Calculated properties

We ran PET-OMat-S (machine-learned potential) on the (100) surface plane of CaAl₂Te₄ (P4/nbm, no. 125) (12.0 Å film) and found that its surface energy per unit area is 0.11 J/m2.
When the (101) surface plane of manganese aluminum (P4/mmm, no. 123) (12.8 Å film) is calculated with mBEEF, the magnetic moment per atom is 1.41 μB/atom.
When the (101̄0) surface plane of ZrCu₃ (P6₃/mmc, no. 194) (9.7 Å film) is calculated with PET-MAD-S 1.6 (machine-learned potential), the surface energy per unit area is 1.69 J/m2.
When Ga substituting for Cd (next to 4 Te) in Cd4STe3 (Pmm2) (1 in 16) is calculated with HSE (remark: doubtful: it includes the strain energy of another functional's geometry), the energy of substitution is 1.17 eV.
We ran r2SCAN+SOC on the (100) surface plane of ScAlGe (P4/nmm, no. 129) (3.9 Å film) and found that its near-Fermi-level density of states (DOS, window half-width ≈ 0.2 eV) is 0.764 states/eV per atom.
We ran GGA-PBEsol on the (100) surface plane of PdAg₄Sn (C2/m, no. 12) (8.6 Å film) (remark: doubtful) and found that its workfunction is 4.39 eV.
When a V_Ge⁰ center (site 3 of 4) in Sn₃Ge₄C (P3m1, no. 156) (32-atom cell) is calculated with r²SCAN, the largest atomic shift in the host crystal is 0.471 angstrom.
When a V_P⁰ center in cristobalite-type PNO (I2₁2₁2₁, no. 24) (48-atom cell) is calculated with r2SCAN+rVV10, the net spin magnetisation per cell is 1 Bohr magnetons and the maximum local spin moment is 0.264 Bohr magnetons.
We ran HSE on BaPtP₂ (P2/m, no. 10) and found that its near-Fermi-level density of states (DOS, window half-width ≈ 0.4 eV) is 0.069 states/eV per atom.
We ran r²SCAN on the (100) surface of RuRh3 (I4/mmm) (9.4 Å film) and found that its workfunction is 5.02 eV.
We ran rev-vdW-DF2 on an O_N center (site 3 of 6) in ScAl₂B₃N₆ (Cm, no. 8) (16.7% O) (remark: doubtful: the moment doesn't fit the electron count, so bands are partly filled on this k-mesh) and found that its net spin magnetisation per cell is 0.555 Bohr magnetons and its maximum local spin moment is 0.242 Bohr magnetons.
When an Oᵢ⁰ center in Sc₄TeSe₃ (Pmmm, no. 47) (32-atom cell, from the pure elements) is calculated with r²SCAN, the defect formation energy is -4.28 eV.
When a neutral Al vacancy (site 5 of 8) in Al8PAs5Sb2 (Cm) (32-atom cell) is calculated with r2SCAN+D3(BJ)-ATM (remark: doubtful), the net spin magnetisation per cell is 0.422 Bohr magnetons and the maximum local spin moment is 0.062 Bohr magnetons.
When a freestanding sheet of La₂SeF₂Cl₂ (R3̄m, no. 166) (2 layers) is calculated with rVV10, the harmonic mean of the directional hole effective masses is 0.629 mₑ.
We ran WC on SrCaAg (I4mm) and found that its computed band-gap energy is 0.00 eV.
When a Mn_V center (site 2 of 3) in V₂Se₃ (Cm, no. 8) (1 in 12) is calculated with r2SCAN+rVV10, the net spin magnetisation per cell is 26 Bohr magnetons and the maximum local spin moment is 4.334 Bohr magnetons.
We ran GGA-PBEsol on a V_S⁰ center (next to 3 Hf, 3 S and 1 Zr) in HfZr₂S₆ (P3̄m1, no. 164) (36-atom cell, from the pure elements) and found that its defect formation energy is -0.52 eV.
When the (010) surface plane of PbCdSn₂Te₄ (C2/m, no. 12) (8.8 Å film) is calculated with rev-vdW-DF2 (remark: doubtful: it includes the strain energy of another functional's geometry), the surface energy per unit area is 0.34 J/m2.
We ran optB88-vdW on the (110) surface plane of Ti₄CuGa₅ (P4/m, no. 83) (13.1 Å film) (remark: doubtful: it includes the strain energy of another functional's geometry) and found that its surface energy per unit area is 2.04 J/m2.
We ran GGA-PBEsol on a Pd_Pt⁰ center in Sc₂PtPd (P4/mmm, no. 123) (32-atom cell) and found that its near-Fermi-level density of states (DOS, window half-width ≈ 0.4 eV) is 0.677 states/eV per atom.
When InAl₅PAs₅ (P3m1, no. 156) is calculated with HISS, the computed max. energy gap near EF is 1.990 eV and the computed ε(lowest unoccupied) − ε(highest occupied) is 1.990 eV.
We ran MS-B86bl on a (100) slab of CaAu₂GaAl (about 8 Å thick, with Mg for the outermost Al) and found that its workfunction is 3.49 eV.
We ran AM05 on Y₃RhGa₃Si₂ (P31m, no. 157) and found that its near-Fermi-level density of states (DOS, window half-width ≈ 0.4 eV) is 0.324 states/eV per atom.
When the (100) surface plane of Ni₂AuIn (I4̄m2, no. 119) (3.8 Å film) is calculated with HSE (remark: doubtful: it includes the strain energy of another functional's geometry), the surface energy per unit area is 0.99 J/m2.